Within r²SCAN+rVV10, Bi$_{5}$Sn$_{3}$Tb (P4/nmm) is found to have a heat of formation of -0.14 eV atom⁻¹.

Ca5CAs2 (P212121) was studied in DFT-r2SCAN, where its heat of formation equals -0.76 eV atom⁻¹.